Computed values

crystal	space group	system	theory	remark	strontium-87 Fermi-contact hyperfine coupling [MHz]	⁸⁷Sr anisotropic hyperfine coupling b (A∥ = a + 2b) [MHz]
hafnium zirconate	No. 7	Sr_Hf–Ta_Hf, polar orthorhombic phase, Hf and Zr in alternate (001) planes, charge -2, spin 1/2, about C1 symmetry, nucleus: Sr with 8 O at 2.26 to 3.08 Å, part of the defect, 3.52 Å from the atom with the most spin	DD-PBE0 on HSE06 geometries	the isotropic part lacks core polarization	0.19	-0.06